{"compound": "Lu2NBi", "space_group": "P4/nmm", "method": "DFT-r2SCAN", "lattice parameter a [Å]": 4.436, "c-axis length [Å]": 8.894, "ρ [g/cm^3]": 10.87, "mean nearest-neighbour distance [Å]": 2.449, "mean nearest-neighbor distance d_NN(Lu) [Å]": 2.243}
{"compound": "Zn4SSePo2", "space_group": "I-42m", "method": "M05-2X", "computed bandgap energy [eV]": 3.36}
{"compound": "Zn2PdZr2", "space_group": "P4/mbm, no. 127", "system": "neutral H interstitial, 30-site supercell", "method": "DFT-PBEsol", "D(E) averaged from about 0.4 eV below to about 0.4 eV above E_F [states/eV per atom]": 0.754}
{"compound": "AgSc5S8", "space_group": "I-4m2, no. 119", "system": "P incorporated on the S sublattice (next to 4 Sc), 1/16 substitution", "method": "DFT-HSE06", "computed widest gap in the density of states around E_F [eV]": 1.944, "computed energy gap between occupied and unoccupied states [eV]": 0.000}
{"compound": "Sn2In2Sr3", "space_group": "Immm, no. 71", "system": "Ge incorporated on the Sn sublattice, 1/10 substitution", "method": "EV93", "D(E) averaged from about 0.4 eV below to about 0.4 eV above E_F [states/eV per atom]": 0.349}
{"compound": "TlOsCl6", "space_group": "R-3m, no. 166", "method": "BLYP", "computed widest gap in the density of states around E_F [eV]": 0.615, "computed energy gap between occupied and unoccupied states [eV]": 0.615}
{"compound": "SnGe4S3Te2", "space_group": "R3m, no. 160", "system": "(11-20) slab, film 8.1 angstroms in thickness", "method": "DFT-HSE06", "E_vac − E_VBM [eV]": 5.03}
{"compound": "Ni3Co4Ru", "space_group": "Pmm2, no. 25", "system": "(110) slab, film 6.1 angstroms in thickness", "method": "DFT-HSE06", "computed bandgap energy [eV]": 0.00}
{"compound": "Cu3Au2", "space_group": "P4/m, no. 83", "method": "DFT-PBEsol", "D(E) averaged from about 0.4 eV below to about 0.4 eV above E_F [states/eV per atom]": 0.275}
{"compound": "Ni7Co2", "space_group": "P-31m, no. 162", "system": "(11-20) slab, film 6.4 angstroms in thickness", "method": "DFT-r2SCAN", "specific surface energy [J/m2]": 2.52}
{"compound": "ZnCuNiRh", "space_group": "F-43m, no. 216", "system": "(110) slab, film 8.2 angstroms in thickness", "method": "DFT-r2SCAN", "work function φ [eV]": 4.79}
{"compound": "Sc6Y2SbAs7", "space_group": "Imm2, no. 44", "method": "SevenNet-l3i5 (machine-learned potential)", "shear sound speed (polycrystalline) [km/s]": 2.720, "elastic-constant Debye temperature T_D [K]": 320.4}